Computed values

[r²SCAN ΔSCF on r²SCAN+rVV10 geometries] α-cristobalite SiO2 (101) with silanol number αOH = 4.9 nm⁻² (single silanols), C atom (in C9H17N2O3Zr; bonded to 2 H, N and O) of the adsorbed product of the step O-Zr(C5H5)(NMe2)2* + O3 → O-Zr(C5H5)(NMe2)(NMeCH2-OOOH)* (earlier: ZrCp(NMe2)3 binds at O-H and loses NMe2 as HNMe2), coverage 0.61 × 10¹⁴ cm⁻² (remark: its lab check passed, but had no case like this; the product may have lower forms): EB(C 1s) (adsorbate-free surface E_vac = 0, calibrated to one experimental line) = 292.65 eV